Calculated properties

[r²SCAN+rVV10] C₅H₈LiNO₄ [P2₁2₁2₁, #19]: occupation n_1s per H atom = 0.6, band center ε_1s − E_VBM of occupied H states = -5.46 eV
[r2SCAN meta-GGA] K3CoRh2Se6 [C2/m]: occupation n_3p per K atom = 6.0, band center ε_3p − E_VBM of occupied K states = -14.46 eV, occupation n_3d per Co atom = 7.7, band center ε_3d − E_VBM of occupied Co states = -1.26 eV, occupation n_4d per Rh atom = 8.0, band center ε_4d − E_VBM of occupied Rh states = -2.14 eV
[r2SCAN meta-GGA] intermetallic Ta₂FeGa₃ [P6₃/mmc, #194]: occupation n_5d per Ta atom = 4.1, centroid of the occupied Ta 5d PDOS (E_F = 0) = -2.34 eV, occupation n_3d per Fe atom = 6.8, centroid of the occupied Fe 3d PDOS (E_F = 0) = -2.43 eV, occupation n_4s per Ga atom = 0.9, centroid of the occupied Ga 4s PDOS (E_F = 0) = -8.07 eV
[r2SCAN meta-GGA] Pd2AgSi4 [R-3m]: occupation n_4d per Pd atom = 9.2, centroid of the occupied Pd 4d PDOS (E_F = 0) = -5.09 eV, occupation n_4d per Ag atom = 9.7, centroid of the occupied Ag 4d PDOS (E_F = 0) = -5.15 eV, occupation n_3p per Si atom = 2.7, centroid of the occupied Si 3p PDOS (E_F = 0) = -3.98 eV
[r2SCAN meta-GGA] Hf₂AuB₂ (hafnium gold boride) [Cmmm, #65]: occupation n_5d per Hf atom = 3.0, centroid of the occupied Hf 5d PDOS (E_F = 0) = -2.97 eV, occupation n_5d per Au atom = 9.5, centroid of the occupied Au 5d PDOS (E_F = 0) = -5.21 eV, occupation n_2p per B atom = 2.6, centroid of the occupied B 2p PDOS (E_F = 0) = -4.22 eV
[r2SCAN meta-GGA] intermetallic Ba₆Au₃In [P2₁/m, #11]: occupation n_5p per In atom = 3.1, centroid of the occupied In 5p PDOS (E_F = 0) = -0.73 eV
[r2SCAN meta-GGA] Ca₂Ni₄ZnSb₃ (calcium nickel zinc antimonide) [P4̄m2, #115]: occupation n_5p per Sb atom = 4.1, centroid of the occupied Sb 5p PDOS (E_F = 0) = -3.68 eV
[r2SCAN meta-GGA] intermetallic Ba₆Pt₂Ag [R3, #146]: occupation n_5p per Ba atom = 6.0, centroid of the occupied Ba 5p PDOS (E_F = 0) = -14.32 eV, occupation n_5d per Pt atom = 9.5, centroid of the occupied Pt 5d PDOS (E_F = 0) = -2.93 eV, occupation n_4d per Ag atom = 9.9, centroid of the occupied Ag 4d PDOS (E_F = 0) = -5.06 eV